First-principles data

formula & symmetry & case & theory & remark & result \\
\hline
amorphous oxide of In and Zn in the atomic ratio 1:1 & - & 13 non-hydroxyl O atoms (those within 4 Å of the defect) at interstitial H (charge +1; as a hydroxyl; nearest metals Zn at 2.5 Å, Zn at 2.6 Å, Zn at 2.6 Å, Zn at 2.7 Å and Zn at 2.7 Å) & DFT (r2SCAN) & not checked against measurements; a learned potential made the glass; the structure isn't a minimum in HSE06; includes a lasting rearrangement of the glass; without the cell's charged background, about 0.2 eV higher per unit of positive charge & average initial-state O 1s core-level binding energy shift relative to the same atoms in the defect-free structure 0.05 eV \\
defect-pyrochlore BiAlO3 & - & stress-free & HSE06 on r2SCAN+rVV10 geometries & not checked against measurements; the defect-pyrochlore cell's phonons weren't tested & energy relative to perovskite 335.1 meV per formula unit \\
an isolated pair of neutral S and Mo atoms & - & lowest electronic state found, relative to the separate atoms & scalar-relativistic PBE0 & not checked against measurements & pair interaction energy at an interatomic distance of 0.5 Å 1244.9 eV; pair interaction energy at an interatomic distance of 0.6 Å 716.3 eV; pair interaction energy at an interatomic distance of 0.7 Å 440.8 eV; pair interaction energy at an interatomic distance of 0.8 Å 278.9 eV; pair interaction energy at an interatomic distance of 0.9 Å 176.0 eV; pair interaction energy at an interatomic distance of 1 Å 109.8 eV \\
amorphous 3:1:1 indium-gallium-zinc oxide & - & O atom (of a hydroxyl; neighbours Ga at 2.15 Å (which has 5 O), In at 2.16 Å (5 O); H at 0.967 Å; 0.97 Å from the defect) at interstitial H (charge +1; as a hydroxyl; nearest metals Ga at 2.6 Å, In at 2.6 Å, In at 2.6 Å, In at 3.0 Å and Zn at 3.2 Å) & HSE06 on r2SCAN geometries & such values missed their lab check; a learned potential made the glass & C_Q(¹⁷O) -6.80 MHz; EFG asymmetry parameter η 0.47 \\
(0001)-oriented SiO$_2$ in the α-quartz phase with an uncovered, siloxane-bridged surface & - & reaction MeOH → OMe* + H* (dissociative adsorption), periodic cell with a 1.44 nm² cross section & RPBE//r2SCAN+rVV10 & not checked against measurements & E$_{ads}$ before reaction (negative = bound) 0.07 eV; reaction energy (from the separated reactants to the product, at the best site found) 2.62 eV \\
amorphous Ga-Zn oxide (Ga:Zn = 5:1) & - & Zn atom (bonded to 4 O; 2.94 Å from the defect) at an O vacancy holding one H (charge +1; as H on metal; the missing O was bonded to 3 Ga; nearest metals Ga at 2.0 Å, Ga at 2.4 Å, Ga at 2.5 Å, Ga at 3.1 Å and Zn at 3.5 Å) & DFT (r2SCAN) & such values missed their lab check; a learned potential made the glass & QCC C_Q for Zn-67 -24.6 MHz; EFG asymmetry parameter η 0.78 \\
beta-trisilicon tetranitride & P6$_3$/m & Ta substitutional on Si, energetically preferred configuration in each charge state & DFT (r2SCAN) & the spin is unsure; not checked against measurements & lowest principal value of the force dipole tensor at defect charge q = -1, Fermi level at the top of the valence band (positive when it dilates the crystal) 10.0 eV; elastic dipole tensor, middle principal component, q = -1, E$_F$ at VBM, positive if the defect expands the lattice 23.2 eV; largest principal value of the elastic dipole tensor in charge state -1 with the Fermi level at the VBM (positive for lattice expansion) 23.2 eV \\
pair of neutral S and I atoms in vacuum & - & lowest-energy state found, classical scattering from the repulsive branch, I incident on S at rest, as a function of laboratory energy & scalar-relativistic r2SCAN & not checked against measurements & nuclear stopping cross-section ε$_n$ at an incident energy of 496 eV 735 eV Å²; nuclear stopping cross-section ε$_n$ at an incident energy of 1488 eV 1300 eV Å²; nuclear stopping cross-section ε$_n$ at an incident energy of 4958 eV 2170 eV Å²; nuclear stopping cross-section ε$_n$ at an incident energy of 14875 eV 3110 eV Å² \\
otherwise clean Si(001)-(2×1) surface & - & reaction SiHCl2* → SiHCl* + Cl* (decomposition of an adsorbed fragment; the group's Cl moves to a surface Si atom that is three or more bonds from its site, and its Si atom bonds to a surface Si atom that is two bonds from its site) at the two atoms of one dimer (Si-SiHCl2 and Si-H), 2.36 nm² slab cell & r2SCAN+rVV10 & - & ZPE correction to E$_a$ (initial state of the path as reference) -0.02 eV \\
AlH(CH$_3$)Br(ads) → AlHBr(ads) + CH$_3$(ads) on Al$_3$Ta(110) with Al termination & - & - & optB88-vdW//rev-vdW-DF2 & the same calculation in rev-vdW-DF2 missed its lab check; the top lies below the separated reactants or products & forward activation barrier from the adsorbed reactant 0.51 eV; transition-state energy referenced to the vapor-phase reactant -1.52 eV \\
gaseous IrF2⁻ & - & triplet, anion of: iridium difluoride & ωB97M-V//ωB97X-D3(BJ) & the singlet is spin-contaminated, so the true gap is probably about twice this & E(singlet) − E(triplet) 0.41 eV \\
copper & Fm$\bar{3}$m & freestanding [110]-oriented nanowire, 0.48 nm in diameter,, periodic cell of 4 atoms, current parallel to the wire, at 300 K & PBEsol on rescaled r2SCAN geometries & not checked against measurements & ballistic quantum conductance at ΔE$_F$ = -0.2 eV 2.97 G₀; ballistic quantum conductance at ΔE$_F$ = -0.1 eV 3.00 G₀; ballistic quantum conductance at ΔE$_F$ = +0.1 eV 3.00 G₀; ballistic quantum conductance at ΔE$_F$ = +0.2 eV 3.00 G₀ \\